orthorhombic MgNiZn (space group Imma) was studied in r2SCAN, where its atomic volume equals 14 A^3/atom.
tetragonal Fe6Co2C (space group I4/mmm) was studied in r2SCAN, where its density equals 7.71 g/cm3, its energy relative to the most stable decomposition products equals 145 meV per atom, its E_coh equals 4.98 eV/atom and its total density of states (TDOS) at EF equals 0.30 per eV per atom.
orthorhombic H3PO2 (space group Cmc21) was studied in r2SCAN+rVV10, where its atomic volume equals 13 A^3/atom.
Within r2SCAN, monoclinic calcium perchlorate (space group C2/m) is found to have a density of 2.33 g/cm3, an energy relative to the most stable decomposition products of 137 meV per atom and an E_coh of 3.12 eV/atom. As measured, Ca(ClO4)2 (Pbca) has a density of 2.65 g/cm³ (298 K).
Within r2SCAN, Zr5Sn3O (space group P63/mcm) is found to have a computed band-gap energy of 0.0 eV.
cubic thallium tantalum selenide (space group I-43m) was studied in vdW-DF-cx, where its atomic volume equals 30 A^3/atom.
hexagonal MgCoNi2B2 (space group P62) was studied in r2SCAN, where its total magnetic moment per atom equals 0.0 μ_B/atom.
Within r2SCAN, rhombohedral CuCr2Se3Cl (space group R-3m) is found to have a computed smallest direct gap of 0.43 eV.
Within DD-r2SCANH with spin-orbit coupling, tetragonal CsBaSF (space group P4/nmm) is found to have a computed band-gap energy of 4.4 eV.
tetragonal trimanganese carbide (space group I-42m) was studied in r2SCAN, where its total magnetic moment per atom equals 0.0 μ_B/atom.
Er4Y3Ir2Po2 (space group Imm2) was studied in r2SCAN, where its density equals 9.65 g/cm3, its energy relative to the most stable decomposition products equals -1 meV per atom and its total density of states (TDOS) at EF equals 0.65 per eV per atom.
triclinic TlAgF6 (space group P-1) (element: F, site: F1) was studied in the Bethe-Salpeter equation for an X-ray absorption spectrum (on r2SCAN's bands), where its X-ray absorption cross section at the first maximum of the fluorine K edge from the Bethe–Salpeter equation equals 1.640 Mb.